According to ωB97M-V//r2SCAN+rVV10, hexanethiol adsorbed on amorphous SiO$_{2}$ with 4.1 OH per 100 Å² of surface (supercell area of 1.45 nm²) (remark: not checked against measurements; one patch of a glass that a learned potential made; the slab has a lower form) has a ΔE$_{ads}$ for the molecularly adsorbed state (negative = stable) of -1.05 eV.
According to RPBE + Boltzmann transport with electron-phonon scattering, body-centered cubic molybdenum has a ρ$_{ph}$(295 K) of 5.81 uOhm cm and an electron mean free path at 295 K, ρλ/ρ$_{ph}$ of 10.7 nm.